trigonal InAl$_5$As$_3$Bi$_3$ (P3m1) by rev-vdW-DF2 → calculated E$_g$ 0.00 eV
GaAs, +4.5% uniaxial deformation along [001], cell otherwise fixed by DFT (r2SCAN) → E$_{strain}$ 15.83 meV atom⁻¹, uniaxial stress (+ tensile, − compressive) 4.989 GPa
tetragonal MgScSn$_2$ (P4/mmm) by MACE-MPA-0 (machine-learned potential) → isotropic shear modulus μ (Hill approximation) 18.62 GPa, VRH Young's modulus 50.35 GPa, single-crystal elastic constant C11 71.22 GPa, single-crystal elastic constant C12 54.80 GPa, single-crystal elastic constant C13 39.52 GPa, single-crystal elastic constant C33 101.0 GPa
rhombohedral Rb$_4$PI (R$\bar{3}$m) by hybrid DFT (HSE06) → calculated E$_g$ 0.33 eV
cubic Ba$_2$AuSb (Fm$\bar{3}$m) by DFT-PBEsol → volume 33.4 Å^3/atom
hexagonal InHBr$_2$ (P6$_3$/mmc) by r2SCAN+D3(BJ) → E$_f$ -0.45 eV/atom
BaSrLaCa3 (I4/mmm) by hybrid DFT (HSE06) → calculated E$_g$ 0.00 eV
BaRhNiGa2 (I-4m2) by hybrid DFT (HSE06) → E$_f$ -0.55 eV/atom
tetragonal Sr$_3$Lu$_2$O$_5$Te (P4/mmm) by SevenNet-l3i5 (machine-learned potential) → volume 19.1 Å^3/atom
orthorhombic P$_2$S$_3$ (Pmn2$_1$) by rVV10 (remark: without LO-TO splitting) → top zone-centre optical mode 480 cm^-1
monoclinic LiLu$_2$RuO$_6$ (P2$_1$/c), -2.4% uniaxial deformation along [010], cell otherwise fixed by hybrid DFT (HSE06) → calculated E$_g$ 2.20 eV
orthorhombic Cd$_2$MgS$_2$Te (Imm2) by DFT (r2SCAN) (remark: doubtful) → directional harmonic mean hole mass ⟨1/m$_h$*⟩⁻¹ 0.597 m0